Simulation summary

strontium silver zinc silicide Sr2AgZn4Si3 in P-4m2; r²SCAN; field gradient Vzz (Sr) -2.69 ×10²¹ V/m²; field gradient's asymmetry (Sr) 0.91; quadrupole coupling size (Sr) 19.8 MHz; highest NQR line (Sr) 3.07 MHz; field gradient Vzz (Ag) -1.80 ×10²¹ V/m²; field gradient's asymmetry (Ag) 0.00
intermetallic Ba3Ir4In4 in I-43m; r²SCAN; formation energy -0.43 eV/atom
scandium molybdenum boride ScMoB4 in Immm; r²SCAN; formation energy -0.74 eV/atom
Mg2Ir2Ga in Immm; r²SCAN; absorption of a small sphere in water (400 to 700 nm) 20 μm²/μm³; absorption of a small sphere in water (700 to 1350 nm) 4.7 μm²/μm³
Ba5Ru2O9(O2) in C2/c; r²SCAN; bulk modulus 92 GPa
CuSnIrS4 in Imma; r²SCAN; mean Bader charge (Cu) 0.58 e; mean Bader charge (Sn) 1.63 e; mean Bader charge (Ir) 0.63 e; mean Bader charge (S) -0.71 e
EuCu(SeO3)2 in C2/c; r2SCAN+U; formation energy -1.55 eV/atom
cesium sodium lead chloride CsNa3Pb4Cl12 in Im-3; r2SCAN+rVV10; mean Bader charge (Cs) 0.88 e; mean Bader charge (Na) 0.90 e; mean Bader charge (Pb) 1.34 e; mean Bader charge (Cl) -0.74 e
sodium thallium iron chloride NaTlFeCl5 in C2/c; r2SCAN+U+rVV10; mean Bader basin volume (Na) 9.4 Å³; mean Bader basin volume (Tl) 32.7 Å³; mean Bader basin volume (Fe) 11.4 Å³; mean Bader basin volume (Cl) 34.8 Å³
intermetallic La6Ru2RhPt in R3; r²SCAN; shear modulus 16.4 GPa; Young's modulus 44.4 GPa; Poisson ratio 0.36; density 7.51 g/cm³; hydrostatic bulk modulus 51.4 GPa; universal anisotropy index 0.18
lutetium cobalt oxide LuCoO2 in R-3m; r2SCAN+U shifted to the HSE06 gap; refractive index at long wavelengths 2.39; electronic permittivity 5.72; refractive index at 589 nm 2.89; birefringence at long wavelengths 0.452; birefringence at 589 nm 1.124; onset of direct absorption at 1 per μm 1.96 eV
intermetallic Ti4TaMn5 in P4/mmm; r²SCAN; electrons per atom (filled shells, Ti 3d) 3.0; band centre from the Fermi level (filled shells, Ti 3d) -1.74 eV; electrons per atom (filled shells, Ta 5d) 4.1; band centre from the Fermi level (filled shells, Ta 5d) -2.61 eV; electrons per atom (filled shells, Mn 3d) 5.9; band centre from the Fermi level (filled shells, Mn 3d) -1.84 eV
intermetallic Cr3Ni13 in Amm2; r²SCAN; mean Bader basin volume (Cr) 9.9 Å³; mean Bader basin volume (Ni) 11.2 Å³
intermetallic La14YMg in Amm2; r²SCAN; plasma frequency 1.64 eV; rms Fermi velocity 1.74 ×10⁵ m/s; resistivity times mean free path 34.7 ×10⁻¹⁶ Ω m²; lowest plasma frequency 1.49 eV; highest plasma frequency 1.90 eV; resistivity times mean free path along best axis 27.7 ×10⁻¹⁶ Ω m²
RbPbSbBr6 in P312; r2SCAN+rVV10; nearest neighbours (Sb–Br) 2.82 Å; nearest neighbours (Pb–Br) 3.02 Å; nearest neighbours (Rb–Br) 3.37 Å
intermetallic Hf6RhGa2 in P-62m; r²SCAN; unscreened plasma energy of free electrons 3.79 eV; least unscreened plasma energy over polarisations 2.38 eV; lowest plasmon 16.14 eV; sunlight absorbed by an opaque piece 44 %; daylight through a 10 nm film 24 %; width of hyperbolic range 0.00 eV